| Formula | Symmetry | Case | Theory | Result |
|---|---|---|---|---|
| MnBi₂Te₄ | R-3m | under uniaxial strain of -4.5% in the [11-20] direction, other dimensions fixed | PBE+D3(BJ) | mean distance to the nearest neighbour 2.921 Å; shortest distance from Te to its first shell of neighbours 2.813 Å; longest distance from Te to its first shell of neighbours 3.047 Å |
| GeS | - | two-dimensional (2D) nanosheet | PBEsol | mean distance to the nearest neighbour 2.375 Å; height between the outermost atoms 2.414 Å; lattice constant a 3.743 Å; mean distance from the S site to its 3 nearest neighbours 2.464 Å |
| AgAl₇ | R-3m | with the lattice vectors of CuAl₇ | PBE | mean distance to the nearest neighbour 2.780 Å; mean distance from the Ag site to its 12 nearest neighbours 2.821 Å |
| In2PAs | R3m | on the lattice of In2PSb | PBEsol | mean distance to the nearest neighbour 2.657 Å; mean distance from the As site to its 4 nearest neighbours 2.704 Å |
| SnSi₃C₂Ge₂ | Pm | sheared by +4.5% between the [001] and [010] axes | PBE | mean distance to the nearest neighbour 2.088 Å; shortest distance from Sn to its first shell of neighbours 2.322 Å; longest distance from Sn to its first shell of neighbours 2.322 Å |
| MoS₂ | - | two-dimensional (2D) nanosheet, strained +4.5% along both in-plane axes | LDA | mean distance to the nearest neighbour 2.408 Å; height between the outermost atoms 3.011 Å; shortest distance from Mo to its first shell of neighbours 2.408 Å; longest distance from Mo to its first shell of neighbours 2.408 Å |
| chalcopyrite CuInS₂ | - | +2% (001) biaxial strain, out-of-plane dimension fixed | PBE | mean distance to the nearest neighbour 2.414 Å; shortest distance from Cu to its first shell of neighbours 2.371 Å; longest distance from Cu to its first shell of neighbours 2.371 Å |
| BaCl2 | Pnma | on the lattice of BaBr2 | PBEsol | mean distance to the nearest neighbour 3.131 Å; mean distance from the Cl site to its first shell of neighbours 3.551 Å |